| Formula | Symmetry | Case | Theory | Remark | Result |
|---|---|---|---|---|---|
| V-Mo compound VMo | P4/nmm | - | GGA-PBEsol | - | formation energy -0.11 eV/atom |
| iridium indium oxide IrInO₄ | I4₁md | (1 1 0) surface, 9.3 Å film | r2SCAN meta-GGA | - | ionization energy 6.33 eV |
| cobalt zinc germanide Co₂ZnGe | P4/mmm | - | HSE06 hybrid DFT | - | density of states within about 0.2 eV of the Fermi level 0.383 states/eV per atom; mean Fermi velocity 2.659 10⁵ m/s |
| Ba2SrAl2SnO9 | P-3m1 | - | MS-B86bl | - | density of states within about 0.4 eV of the Fermi level 0.713 states/eV per atom; energy of mixing from Sr3Al2SnO9 and Ba3Al2SnO9 in the P-3m1 structure 1.001 meV/atom |
| TaGa₂SbO₈ | Cmmm | point defect Vac_{Ga}⁰, 24-atom cell | HSE06 hybrid DFT | doubtful | computed widest gap near the Fermi level 1.853 eV |
| HfTi2VO8 | Immm | (010) surface, 9.8 Å film | HSE06 hybrid DFT | - | net magnetic moment 0.08 μB/atom |
| Cd₂Cs₂SPo₂ (0 1 0) surface | C2/m | 11.8 Å film | BLYP | doubtful: it includes the strain energy of another functional's geometry | surface energy 0.22 J/m2 |
| Sr2SnS3 | C2/c | (100) surface, 12.6 Å film | HISS | - | computed band gap 1.92 eV |
| Gd-Ag-Zn compound Gd₂AgZn | P4/mmm | (1 1 0) surface, 7.6 Å film | HSE06 hybrid DFT | - | computed band gap 0.00 eV |
| In₄NP₃ (112̄0) surface | P3m1 | 8.0 Å film | BEEF-vdW | - | ionization energy 5.55 eV |
| AcCsSSe | R3m | point defect Cuᵢ⁰, 28-atom cell | TASK | - | computed widest gap near the Fermi level 3.514 eV; computed gap between filled and empty levels 0.000 eV |
| Ca2LaBiO6 | R-3 | (11-20) surface, 6.0 Å film | HSE06 hybrid DFT | - | ionization energy 6.57 eV |
| Hf4GePN2 | P-6m2 | (11-20) surface, 6.6 Å film | GGA-PBEsol | - | surface energy 2.05 J/m2 |
| TaSnSe2 | P-6m2 | (11-20) surface, 8.5 Å film | r2SCAN meta-GGA | - | mean distance to the nearest neighbour 2.632 Å; distance between the film's outermost nuclei 7.410 Å; shortest distance between two atoms 2.445 Å |
| iridium palladium nickel silicide IrPdNi₂Si₂ | P4mm | point defect Pd_{Ni}⁰, 24-atom cell | GGA-PBEsol | - | density of states within about 0.4 eV of the Fermi level 0.383 states/eV per atom |
| WTa₂Se₂Te₄ | P3m1 | point defect Br_{Se} (site 1 of 2), 1 in 8 | MACE-MPA-0 (machine-learned potential) | doubtful: it includes the strain energy of another functional's geometry | substitution energy 0.79 eV |